HSE06 hybrid DFT run on NbW2Ge2Si4 (space group Fmm2) finished: theoretical bandgap = 0.00 eV
HSE06 hybrid DFT run on BaAg2C2O6 (space group P-3), on the lattice of PbAg2C2O6 finished: theoretical bandgap = 4.20 eV